## La$_{2}$MnRh$_{4}$Ge$_{3}$ [P$\bar{4}$m2], neutral V$_{La}$, 30-atom supercell, referenced to the pure elements
DFT (r2SCAN) results
remark: not the ground state
formation energy: 4.20 eV